LDA gives MnCoNbSi2 (I-4m2) (remark: not the ground state) a net moment of 0.34 μB/atom.

BEEF-vdW predicts that VWFe4 (F-43m) (remark: doubtful) has a net moment of 0.81 μB/atom.

HSE06 predicts that Fe2Co2Ni3 (Cmmm, No. 65) has a net moment of 1.69 μB/atom.

GAM predicts that PbMoF6 (R-3, No. 148) has a net moment of 0.25 μB/atom.

r2SCAN gives Rh3CoCu6Al2 (Cm) a net moment of 0.23 μB/atom.

r2SCAN+rVV10 predicts that Co2Cu5Ni5 (C2/m, No. 12) has a net moment of 0.54 μB/atom.

r2SCAN predicts that HfVS3Te (P3m1, No. 156) has a net moment of 0.21 μB/atom.

HSEsol gives Ni2Co4Al3 (P-3m1) (on the lattice of Ti2Co4Al3) a net moment of 0.84 μB/atom.

PBEsol+D3(BJ) predicts that NpSi3 (P4/mmm) (+2.4% biaxial strain in the (001) plane, other dimensions held) has a net moment of 0.00 μB/atom.

r2SCAN gives Fe5Pt3 (I-4m2) (at 1.5 GPa) a net moment of 1.97 μB/atom.

r2SCAN gives Sr2UMnO6 (Fm-3m, No. 225) a net moment of 0.50 μB/atom.

r2SCAN gives Ru4IrCo (P3m1, No. 156) (-2.4% uniaxial strain along [11-20], other dimensions held) a net moment of 0.29 μB/atom.

rVV10 predicts that MoBr4 (C2/m, No. 12) (+1.6% uniaxial strain along [001], other dimensions held) has a net moment of 0.20 μB/atom.

revTPSS predicts that Bi2RuAlO6 (R-3) has a net moment of 0.10 μB/atom.

PBEsol+U predicts that ScMnCl5 (C2/c, No. 15) (spins parallel) has a net moment of 0.71 μB/atom.

LDA gives OsCl2F6 (R-3) a net moment of 0.22 μB/atom.

PBEsol predicts that ZnV2O4 (I41/amd) (+3% biaxial strain in the (100) plane, other dimensions held) has a net moment of 0.00 μB/atom.

r2SCAN gives Ni8CuAg (P4/m, No. 83) (on the lattice of Pt8CuAg) a net moment of 0.62 μB/atom.

HSE12s gives Pb2RuTaO6 (P4/mmm, No. 123) a net moment of 0.10 μB/atom.

OFR2 predicts that Co2AlSi (Fm-3m, No. 225) (spins alternating (110) planes) has a net moment of 0.00 μB/atom.

LDA predicts that CrZn (P4/nmm, No. 129) (spins 90° spiral) has a net moment of 0.00 μB/atom.

HSE06 predicts that Co2AgPd (P21/m, No. 11) (on the lattice of Co2NiPd) has a net moment of 1.07 μB/atom.

r2SCAN gives CsCuCoS2 (I-4m2) a net moment of 0.60 μB/atom.

PBEsol+SOC gives MgMn2C (R3m, No. 160) a net moment of 1.02 μB/atom.